First-principles data

r²SCAN+rVV10 gives AgIn2Po3I (Cm) a volume of 38 Å³/atom.